Computed values

r²SCAN-D4/SMD//B3LYP-D4 run on the aqueous oxidation of the Si-Si bond of SiH(OH)2-SiH3 (a cluster model of silicon) by peracetic acid, 3 further explicit waters, etchant at 1 mol/L, multistep oxidation (remark: this method missed its lab check) finished: Gibbs energy of the reactant complex relative to the separated reactants (25 °C) = 11.0 kJ/mol, Gibbs energy of the intermediate relative to the separated reactants (adduct, 25 °C) = 42.5 kJ/mol, Gibbs energy of the second transition state relative to the separated reactants (Si-O forms, Si-Si breaks, O-O breaks and H transfer, 25 °C) = 37.9 kJ/mol, Gibbs energy of the product complex relative to the separated reactants (25 °C) = -533.6 kJ/mol
r²SCAN-D4/SMD//B3LYP-D4 run on the aqueous cleavage of the Ga-P bond of Ga(OH)2(H2O)-PH2 (a cluster model of GaP) by acid hydrolysis with H3O⁺, 1 further explicit water, etchant at 1 mol/L, hydrolysis (remark: this method missed its lab check; includes the metal's uptake of water; the metal may hold too few waters; with so few waters the separated reactants lie too high, so the etchant seems too reactive) finished: Gibbs energy of the reactant complex relative to the separated reactants (25 °C) = -23.4 kJ/mol, Gibbs energy of the first transition state relative to the separated reactants (H transfer, 25 °C) = 28.4 kJ/mol, Gibbs energy of the intermediate relative to the separated reactants (with the bond whole and no new group other than water on the metal, 25 °C) = -11.4 kJ/mol, Gibbs energy of the product complex relative to the separated reactants (25 °C) = -5.9 kJ/mol
ωB97M-V/SMD//B3LYP-D4 run on aqueous reaction Si(OH)3-NH2 + OH⁻ (Si–N scission, SiN_x cluster model), with 3 extra explicit water molecules and 1 M etchant, via an associative route (remark: this method missed its lab check) finished: Gibbs energy of the reactant complex relative to the separated reactants (25 °C) = -5.0 kJ/mol, Gibbs energy of the first transition state relative to the separated reactants (Si-O forms, 25 °C) = 41.7 kJ/mol, Gibbs energy of the first intermediate relative to the separated reactants (adduct, 25 °C) = 16.7 kJ/mol, Gibbs energy of the second transition state relative to the separated reactants (H transfer, 25 °C) = 32.5 kJ/mol, Gibbs energy of the second intermediate relative to the separated reactants (adduct, 25 °C) = 3.4 kJ/mol, Gibbs energy of the third transition state relative to the separated reactants (H transfer, 25 °C) = 8.6 kJ/mol
PBE0-D3(BJ)/SMD//B3LYP-D4 run on aqueous-phase scission of the germanium–silicon bond in Ge(SiH3)(OH)2-SiH3 (a molecular model for SiGe) by the F⁻ ion, with 4 extra explicit water molecules and 1 M etchant, via an associative route (remark: this method missed its lab check) finished: Gibbs energy of the reactant complex relative to the separated reactants (25 °C) = 15.1 kJ/mol, Gibbs energy of the first transition state relative to the separated reactants (Ge-F forms, 25 °C) = 39.2 kJ/mol, Gibbs energy of the first intermediate relative to the separated reactants (adduct, 25 °C) = 32.6 kJ/mol, Gibbs energy of the second transition state relative to the separated reactants (Ge-Si breaks, 25 °C) = 118.3 kJ/mol, Gibbs energy of the second intermediate relative to the separated reactants (with the bond broken and a new group on the center, 25 °C) = 114.0 kJ/mol, Gibbs energy of the third transition state relative to the separated reactants (2 H transfers, 25 °C) = 127.7 kJ/mol